Calculated properties

* magnesium zinc sulfide (MgZn2S3) (space group Imm2): DFT (LDA) electron band mass 0.20 m_0